Calculated properties

## Sc2Ga3Sn3 (Pmmm)
r2SCAN meta-GGA results
product of resistivity and electron mean free path along the least favourable axis: 16.4 ×10⁻¹⁶ Ω m²

## GaCo3Y2 (P6_3/mmc)
r2SCAN meta-GGA results
per-atom electron population of the occupied Y(4d) states: 2.3
yttrium 4d band centre (filled states only, Fermi level at zero): -2.31 eV
per-atom electron population of the occupied Co(3d) states: 7.7
cobalt 3d band centre (filled states only, Fermi level at zero): -2.47 eV
per-atom electron population of the occupied Ga(4s) states: 1.2
gallium 4s band centre (filled states only, Fermi level at zero): -6.96 eV